{"formula": "tungsten vanadium oxide WVO4", "sg": "Cmmm", "xc": "MACE-MPA-0 (machine-learned potential)", "remark": "doubtful: it relaxed to a cell whose proportions differ from the given one's by over 8%", "GH [GPa]": 75.19, "E_VRH [GPa]": 198.8, "VRH Poisson's ratio": 0.322, "longitudinal sound velocity vl (polycrystalline) [km s⁻¹]": 6.324, "shear sound speed (polycrystalline) [km s⁻¹]": 3.240, "Debye temperature from elastic constants [K]": 478.1}
{"formula": "strontium hafnium titanium oxide Sr2HfTiO6", "sg": "P4/mmm", "case": "at p = 15 GPa", "xc": "GGA-PBE", "unit cell dimension a [Å]": 3.960, "unit-cell parameter c [Å]": 7.852, "crystal density [g/cm3]": 6.711, "mean nearest-neighbour (NN) spacing [Å]": 2.100, "shortest Hf–neighbor distance in the first coordination shell [Å]": 1.980, "longest Hf–neighbour distance in the first coordination sphere [Å]": 2.042}
{"formula": "lithium magnesium chromium oxide LiMgCr3O7", "sg": "P21/m", "xc": "PBE+U", "largest local magnetic moment (spin contribution) [Bohr magnetons]": 2.870}
{"formula": "Br2 Cu3 O4 Sr2", "sg": "I4/mmm", "case": "uniaxially strained by -0.5% along [001]", "xc": "GGA-PBEsol", "net magnetization [μ_B/atom]": 0.1}
{"formula": "Mg4Co2O7", "sg": "Cmc21", "xc": "PBE+U", "atomic volume [A^3/atom]": 10}
{"formula": "silver copper nitride Ag3Cu3N2", "sg": "P-4m2", "case": "uniaxially strained by +0.75% along [110]", "xc": "GGA-PBE", "me* [m_e]": 0.62}
{"formula": "half-Heusler TiCoSb", "xc": "GGA-PBEsol", "softest optical mode frequency at q = 0 (negative if unstable) [cm⁻¹]": 238.6}
{"formula": "potassium arsenide K3As", "sg": "Fm-3m", "xc": "GW (G₀W₀@PBEsol)", "calculated minimum direct energy gap [eV]": 1.385}
{"formula": "Cl1 Sc1 Te1", "case": "nanosheet, biaxial strain ε∥ = +3%", "xc": "HSEsol", "calculated band gap [eV]": 2.0}
{"formula": "As1 Br1 Cd2", "case": "nanosheet", "xc": "HSE", "calculated band gap [eV]": 0.6}
{"formula": "hafnium oxide HfO2", "sg": "P42/nmc", "case": "at p = 8 GPa", "xc": "GGA-PBE", "unit cell dimension a [Å]": 3.567, "unit-cell parameter c [Å]": 5.154, "crystal density [g/cm3]": 10.66, "mean nearest-neighbour (NN) spacing [Å]": 2.067, "minimum distance from Hf to any other atom [Å]": 2.067, "experiment": "HfO2 (tetragonal, P42/nmc) at ambient pressure: density = 10 g/cm³ (high-temperature form)"}
{"formula": "PdPt", "sg": "P-3m1", "case": "on the lattice of PdNi", "xc": "LDA", "mean density of states in a window of roughly ±0.2 eV centred on EF [states/eV per atom]": 1.969, "average vF [10⁵ m/s]": 2.739}
{"formula": "Sc3InGa2N6", "sg": "C2", "case": "on the lattice of Sc3InAl2N6", "xc": "GGA-PBEsol", "direction-averaged hole mass mh (harmonic mean) [m_e]": 0.533}
{"formula": "Ba2 Cl2 Co1 O6 Se2", "sg": "Pnnm", "case": "uniaxially strained by -1% along [010]", "xc": "GGA-PBEsol", "remark": "doubtful", "direction-averaged hole mass mh (harmonic mean) [m_e]": 6.261}
{"formula": "Ru-Ni-Cu compound RuNi2Cu2", "sg": "C2/m", "xc": "GGA-PBEsol", "net magnetization [μ_B/atom]": 0.4}
{"formula": "hafnium vanadium platinum silicide Hf2VPtSi4", "sg": "Pm", "case": "uniaxially strained by -1% along [100]", "xc": "PET-MAD-S 1.6 (machine-learned potential)", "strain energy [meV per atom]": 1.216, "axial stress under uniaxial loading (tensile positive) [GPa]": -2.271}